* Al₅AsSb₄ (R3m), uniaxial strain ∥ [11̄00]: +1%: PET-OMat-S (machine-learned potential) lowest Γ-point phonon frequency excluding acoustic modes (imaginary reported as negative) 37.73 1/cm
* Al2LaCu (F-43m): DFT-PBEsol lowest Γ-point phonon frequency excluding acoustic modes (imaginary reported as negative) 95.98 1/cm